First-principles data

| Compound | Symmetry | Case | Method | Formation energy per atom [eV atom⁻¹] | lab value |
|---|---|---|---|---|---|
| As2CuZr | P4/nmm, #129 | - | PBE | -0.60 | - |
| CuH2KO2 | P2_1/c, #14 | - | r2SCAN+rVV10 | -1.09 | - |
| AgCuZnCl4 | Cmcm | - | r2SCAN | -0.92 | - |
| rock-salt HfC | Fm-3m | - | r2SCAN | -1.09 | formation enthalpy -1.086 eV/atom |
| Al2Se4Sn | C2, #5 | - | vdW-DF-cx | -0.66 | - |
| BaBr2·H2O | P21/m | - | r2SCAN | -1.82 | BaBr2(H2O) (Pnma): formation enthalpy -255.3 kcal/mol, or -1.845 eV/atom (298 K) |
| Ir2Be | I4/mmm | - | PBE | -0.30 | - |
| Hg4O28S5Se3 | P1, #1 | - | HSE06+D3 | -0.88 | - |
| CrIn2O8Si | Amm2, #38 | - | r2SCAN | -2.06 | - |
| BPrS3 | Pna2_1, #33 | - | r2SCAN | -1.47 | - |
| DyGe2Ni | Cmcm, #63 | - | r2SCAN | -0.75 | - |
| Ge3In2O18Te3 | P-3c1, #165 | - | r2SCAN | -1.42 | - |
| C15 Ir2Sr | - | spin polarization neglected | r2SCAN | -0.32 | - |
| hafnium chloronitride | R-3m, #166 | - | rev-vdW-DF2 | -2.02 | - |
| HNTh | R-3m, #166 | - | r2SCAN+rVV10 | -1.47 | - |
| neodymium oxycyanamide | P6_3/mmc, #194 | - | r2SCAN | -2.28 | - |
| Ba2Cu2Te5Th | Cm, #8 | - | r2SCAN+rVV10 | -1.23 | - |
| cadmium(II) bromide | R-3m, #166 | - | r2SCAN+rVV10 | -1.05 | CdBr2 (hexagonal): formation enthalpy -316.2 kJ/mol, or -1.092 eV/atom (298 K) |
| TmNiBC | P4/nmm | - | r2SCAN | -0.66 | - |
| BClO | P2_1/c, #14 | - | r2SCAN+D4 | -1.86 | - |
| IrTeTh | P4/nmm, #129 | - | r2SCAN+rVV10 | -1.00 | - |
| Pd2TlTm5 | I4/mcm, #140 | - | r2SCAN | -0.65 | - |
| CuLa3S7Sn | P6_3, #173 | - | r2SCAN | -1.79 | - |
| GaIY | P-3m1, #164 | - | vdW-DF3-opt2 | -1.09 | - |
| Li3BN2 | I41/amd | - | r2SCAN | -0.96 | Li3BN2 (phase not stated): formation enthalpy -534.5 kJ/mol (298 K, oxide melt solution calorimetry) |
| Hf2NSb2 | P-3m1, #164 | - | r2SCAN | -0.89 | - |
| lithium scandium oxide | R-3m, #166 | - | r2SCAN | -3.20 | - |
| Cl2InO2Tl | P2_1/m, #11 | - | r2SCAN+rVV10 | -1.30 | - |
| PbSbO2Cl | I4mm | - | rev-vdW-DF2 | -1.38 | - |
| LaRuSi3 | I4mm | - | r2SCAN | -0.73 | - |
| rock-salt caesium bromide | - | - | r2SCAN | -2.02 | CsBr (Pm-3m): formation enthalpy -400 kJ/mol (298 K) |
| Ac3SbSe3 | Cc | - | r2SCAN+rVV10 | -2.13 | - |